First-principles data

Crystal	Symmetry	Case	Functional	Wire-grid extinction ratio at 201 nm [dB]	Wire-grid transmittance at 201 nm [%]
Mg₂Cd₂Te₃I₂	I4̄m2, no. 119	gap: HSE06, wavelength: 201, period: 104, width: 31, height: 156	Meep, on r2SCAN with the gap of HSE06	31.0	27